First-principles data

the reaction 3 RhCp(CO)2(g) + 4 SiH3N(CH3)2(g) → Rh3Si4(s) + 3 CpH(g) + 4 CH3NCH2(g) + 6 CO(g) + 13/2 H2(g) by optB88-vdW//rev-vdW-DF2 (remark: this method missed its lab check, putting depositions too far uphill) -> reaction energy (electronic) 4.66 eV, Gibbs reaction energy at 200 °C, all gases at 1 bar each -4.07 eV, Gibbs reaction energy at 300 °C, all gases at 1 bar each -5.66 eV, Gibbs reaction energy at 400 °C, all gases at 1 bar each -7.25 eV
the reaction PtSi(s) + Pt(CH2CHCH2)2(g) → Pt2Si(s) + 7/2 C(s) + 5/2 CH4(g) by r2SCAN+rVV10//rev-vdW-DF2 (remark: this method missed its lab check, putting depositions too far uphill) -> reaction energy (electronic) -5.20 eV, Gibbs reaction energy at 200 °C, all gases at 1 bar each -5.99 eV, Gibbs reaction energy at 300 °C, all gases at 1 bar each -6.15 eV, Gibbs reaction energy at 400 °C, all gases at 1 bar each -6.29 eV